DFT results

* BaPbAl₄O₈ (barium lead aluminum oxide) (space group Pm): PBEsol atomic volume 14.5 A^3/atom
* ordered Sc₂CS₀.₅Te₀.₅ (space group Amm2): HSE06 atomic volume 16.6 A^3/atom
* Tl₂TaSBr₅ (space group I4mm): r²SCAN atomic volume 31.0 A^3/atom
* NaCuBrI (space group P3m1): r²SCAN atomic volume 30.9 A^3/atom
* TlHfS₂F (space group P2₁/m): HSE06 atomic volume 24.4 A^3/atom
* ordered Cd₀.₄Hg₀.₄Zn₀.₂Se₀.₄S₀.₆ (space group Cm): PBEsol atomic volume 25.1 A^3/atom
* CaCu4P2 (space group P42/mnm): PET-OMAD-S (machine-learned potential) atomic volume 13.8 A^3/atom
* CoPdSb₂ (cobalt palladium antimonide) (space group P3̄m1): PET-OMat-S (machine-learned potential) atomic volume 18.9 A^3/atom
* Rh₂ZnB (rhodium zinc boride) (space group P2₁/m): PBEsol atomic volume 11.7 A^3/atom
* ordered Hg₀.₅Zn₀.₅Se (space group Pmn2₁): r²SCAN atomic volume 25.9 A^3/atom
* SnGeO₃ (space group R3̄): rev-vdW-DF2 atomic volume 15.7 A^3/atom
* Sr2PbSnO6 (space group P21/c): PBEsol atomic volume 14.0 A^3/atom
* In₂Se₅ (indium selenide) (space group C2/m): rev-vdW-DF2 atomic volume 27.4 A^3/atom
* Mg5Se4Te (space group I4/m): PET-OMAD-S (machine-learned potential) atomic volume 21.3 A^3/atom
* NaTaN₂ (sodium tantalum nitride) (space group R3̄m): r²SCAN atomic volume 11.9 A^3/atom
* Ag₃SiTe₄ (space group Pmn2₁): PET-OMAD-S (machine-learned potential) atomic volume 29.5 A^3/atom